{"formula": "TaCl₅ adsorbed on Cl-terminated Si(100)-(2×1) with one Cl per dimer atom", "case": "adsorbed as the whole molecule, 0.85 per square nanometre", "xc": "ωB97M-V//r2SCAN+rVV10", "remark": "not checked against measurements", "E_slab+ads − E_slab − E_ads,free [eV]": -0.45}
{"formula": "atomic F adsorbed on Si/Ti-terminated C54-TiSi2(131) (axes a < b < c)", "xc": "r2SCAN+rVV10//rev-vdW-DF2", "remark": "the same calculation in rev-vdW-DF2 missed its lab check", "chemisorption or physisorption energy (negative if bound) [eV]": -5.74, "formation energy referenced to gas-phase HF and H₂ [eV]": -2.07}
{"formula": "BCl₃ on bare low-quartz SiO₂(0001) with siloxane bridges", "case": "adsorbed as the whole molecule, 0.70 per square nanometre", "xc": "ωB97M-V//r2SCAN+rVV10", "remark": "not checked against measurements", "E_slab+ads − E_slab − E_ads,free [eV]": -0.37}
{"formula": "EtCOOH adsorbed on bare Co(0001)", "case": "adsorbed as the whole molecule, 1.19 per square nanometre", "xc": "rev-vdW-DF2", "remark": "the same calculation in r2SCAN+rVV10 missed its lab check", "E_slab+ads − E_slab − E_ads,free [eV]": -0.78}
{"formula": "TiCl₃ adsorbed on the Al-terminated (110) surface of γ-TiAl", "xc": "rev-vdW-DF2", "remark": "this method missed its lab check", "chemisorption or physisorption energy (negative if bound) [eV]": -2.77, "formation energy relative to Ti(s), HCl(g) and H₂(g) [eV]": -5.44}
{"formula": "Zr(NMe2)4 adsorbed on bare monoclinic HfO2(-111)", "case": "adsorbed as the whole molecule, 0.76 per square nanometre", "xc": "rev-vdW-DF2//r2SCAN+rVV10", "remark": "not checked against measurements", "E_slab+ads − E_slab − E_ads,free [eV]": -3.16}
{"formula": "CoCp2 adsorbed on Si0.5Ge0.5(100)-(2×1), with one H on each dimer atom", "case": "adsorbed as the whole molecule, 0.82 per square nanometre", "xc": "HSE06-D3//r2SCAN+rVV10", "remark": "not checked against measurements; the gap nearly closes, so it's sensitive to the cell and method; one random arrangement of the alloy", "E_slab+ads − E_slab − E_ads,free [eV]": -0.61}
{"formula": "SiI₃CH₃/t-WSi₂(112) (Si-terminated)", "xc": "rev-vdW-DF2", "remark": "this method missed its lab check", "chemisorption or physisorption energy (negative if bound) [eV]": -0.78, "reaction energy of formation from gaseous CH₄, SiH₄, HI and H₂ [eV]": -2.73}
{"formula": "SiCl₄ adsorbate on the clean (110) face of rutile-structured TiO₂", "case": "adsorbed as the whole molecule, 0.87 per square nanometre", "xc": "RPA+rSE@PBEsol//r2SCAN+rVV10", "remark": "not checked against measurements; depends on the slab's thickness; at best metastable, as a reacted form is lower in r2SCAN+rVV10", "E_slab+ads − E_slab − E_ads,free [eV]": -0.79}
{"formula": "HF adsorbed on the Ir(211) surface precovered with 12.8 × 10^14 F atoms/cm²", "case": "surface cell area 1.09 nm²", "xc": "rev-vdW-DF2", "remark": "this method missed its lab check on clean surfaces; the layer rearranges into a higher form than its reference, and a lower one may exist; an adsorbed state may be short-lived", "chemisorption or physisorption energy (negative if bound) [eV]": -0.34}
{"formula": "adsorbed HCHO on hydroxylated alpha-Al₂O₃(0001), 15.3 bridging OH/nm²", "case": "adsorbed as the whole molecule, 0.73 per square nanometre", "xc": "ωB97M-V//r2SCAN+rVV10", "remark": "not checked against measurements", "E_slab+ads − E_slab − E_ads,free [eV]": -0.43}
{"formula": "BCl3 adsorbed on fluorinated wurtzite ZnO(10-10), with 11.9 F per nm²", "case": "coverage 0.75 per nm², intact", "xc": "ωB97M-V//r2SCAN+rVV10", "remark": "not checked against measurements; the surface is metastable, as it has a lower form; at best metastable, as a reacted form is lower in r2SCAN+rVV10; a bond of the surface opens", "E_slab+ads − E_slab − E_ads,free [eV]": -1.05}